Calculated properties

fcc palladium by optB86b-vdW → c33 219 GPa, c44 73.1 GPa, c66 73.1 GPa; vs measured: C44 71.37 GPa (single crystal, 293 K, ultrasonic)
smithsonite (ZnCO3) [R-3c] by B3LYP → c33 152 GPa, c44 37.3 GPa, c66 63.0 GPa